Calculated properties

[r²SCAN] InGa2P3 (space group Pmn21): lattice constant a = 3.954 Å, lattice constant b = 11.94 Å, lattice constant c = 5.586 Å
[GGA-PBEsol] calcium molybdenum oxide (Ca6MoO8) (space group Fm-3m): lattice constant a = 9.400 Å
[r²SCAN] δ-Pd2Al3, Ir_Al (6-fold site), 1 in 18: lattice constant a = 4.238 Å, lattice constant c = 5.137 Å, mean distance from the doped site to its 6 nearest neighbours = 2.639 Å, change in volume per atom = 0.567 %
[GGA-PBEsol] strontium lanthanum cobalt hydride (SrLaCoH6) (space group F-43m): lattice constant a = 7.271 Å
[GGA-PBEsol] cesium manganese arsenide (CsMnAs) (space group P4/nmm), Sb_Mn, 1 in 8 (remark: doubtful: the cell's symmetry or starting geometry may have kept it from a lower structure): lattice constant a = 4.167 Å, lattice constant c = 12.36 Å, change in volume per atom = 3.163 %
[r²SCAN] CrBr2 (chromium(II) bromide) (space group P42/mnm): lattice constant a = 6.788 Å, lattice constant c = 3.690 Å, density = 4.138 g/cm³, mean distance to the nearest neighbour = 2.535 Å, shortest distance between two atoms = 2.535 Å; vs measured: CrBr2 (monoclinic, C2/m): density 4.36 g/cm³
[r²SCAN] monoclinic CaGe2O5, Se_Ge (6-fold site), 1 in 8: lattice constant a = 6.615 Å, lattice constant b = 8.851 Å, lattice constant c = 6.962 Å, mean distance from the doped site to its 6 nearest neighbours = 2.029 Å, change in volume per atom = 2.495 %
[r²SCAN] Cr2AlC (chromium aluminum carbide) (space group R-3m): lattice constant a = 2.836 Å, lattice constant c = 19.24 Å, density = 5.314 g/cm³, mean distance to the nearest neighbour = 2.138 Å, shortest distance between two atoms = 1.950 Å; vs measured: Cr2AlC (P63/mmc): density 5.21 g/cm³ (ceramic)
[r²SCAN] Ti2VC3 (space group I4/mmm): lattice constant a = 3.020 Å, lattice constant c = 12.76 Å, density = 5.215 g/cm³, mean distance to the nearest neighbour = 2.099 Å, shortest distance between two atoms = 2.084 Å
[r²SCAN] intermetallic TiNb2Mo3 (space group P4/mmm): lattice constant a = 3.201 Å, lattice constant c = 9.574 Å
[GGA-PBEsol] Mn2Zn5Ga (space group Pbam), Hg substituting for Ga, 1 in 4: lattice constant a = 5.343 Å, lattice constant b = 10.68 Å, lattice constant c = 3.743 Å, mean distance from the doped site to its 12 nearest neighbours = 2.723 Å, change in volume per atom = 1.716 %
[r²SCAN] intermetallic Ba2ZnAl2 (space group C2/m): lattice constant a = 8.344 Å, lattice constant b = 10.45 Å, lattice constant c = 4.342 Å
[r²SCAN] intermetallic MgY2Al (space group P4/mmm), Sn_Al, 1 in 8: lattice constant a = 5.201 Å, lattice constant c = 3.741 Å, mean distance from the doped site to its 8 nearest neighbours = 3.260 Å, change in volume per atom = 0.474 %
[HSE] trirutile zinc tantalate: lattice constant a = 4.748 Å, lattice constant c = 9.197 Å, density = 8.383 g/cm³, mean distance to the nearest neighbour = 1.991 Å, shortest distance between two atoms = 1.972 Å
[r²SCAN] intermetallic Sr4Zn3Ga (space group Pmm2): lattice constant a = 4.571 Å, lattice constant b = 4.882 Å, lattice constant c = 11.19 Å
[r²SCAN] vanadium molybdenum boride (V2MoB4) (space group Immm), C_B (9-fold site), 1 in 20: lattice constant a = 2.996 Å, lattice constant b = 3.091 Å, lattice constant c = 13.30 Å, mean distance from the doped site to its 2 nearest neighbours = 1.761 Å, change in volume per atom = -0.460 %